DFT results

[HSE06 at r2SCAN's lattice] cubic yttrium sesquioxide in No. 206, vacancy–N complex (VO–NO), defect charge +1, C1 point symmetry: shortest N–Y bond length at the defect = 2.167 Å